DFT results

Within r2SCAN+rVV10, Rb3Au3Bi2 (R-3m, No. 166) is found to have a bulk modulus K of 21 GPa.
Within r2SCAN+U, normal spinel MnGa2O4 is found to have an elastic shear modulus of 70 GPa and a Young's modulus E of 185 GPa.
Within r2SCAN+rVV10, Sc5Te2 (C2/m) (remark: the magnetic order is undecided) is found to have a net magnetic moment μ of 0.3 μ_B/atom.
La3Cu4Ga4 (Immm, No. 71) was studied in r²SCAN, where its volumetric mass density equals 6.92 g/cc, its formation energy ΔEcp relative to the most competing phases equals 35 meV/atom, its E_coh equals 4.00 eV per atom and its electronic DOS g(EF) equals 0.80 per eV per atom.
CaMg2Si2 (P4/mmm, No. 123) was studied in r²SCAN, where its heat of formation equals -0.3 eV per atom.
Cs2ZnSnTe4 (I-42m, No. 121) was studied in HSE06, where its calculated minimum direct band gap equals 2.17 eV, its calculated energy gap including spin-orbit interaction equals 1.42 eV, its volumetric mass density equals 5.03 g/cc and its formation energy ΔEcp relative to the most competing phases equals 23 meV/atom.
The (10-12) surface plane of HfZr2N3 (P-3m1, No. 164) was studied in r²SCAN, where its ΔE_H* (r2SCAN) equals -0.598 eV.
Within RPA, on RPBE's structures, the (1 1 0) surface plane of ScMnPt2 (I4/mmm, No. 139) (sites: 1) is found to have a RPA adsorption energy of H of -0.32 eV.
CoBe3 (I4/mmm) was studied in r²SCAN (remark: the magnetic order is undecided), where its net magnetic moment μ equals 0.1 μ_B/atom.
Within HSE06, Hg2ZnS3 (Cmc21) is found to have a calculated energy gap of 1.3 eV.
Within r2SCANh, Cd8Sn4Ge3SiP16 (I-4) is found to have a calculated energy gap including spin-orbit interaction of 1.65 eV, a volumetric mass density of 4.64 g/cc and a formation energy ΔEcp relative to the most competing phases of 4 meV/atom.
Fe2Ni5Ga (P4/mmm, No. 123) was studied in r²SCAN, where its net magnetic moment μ equals 1.0 μ_B/atom.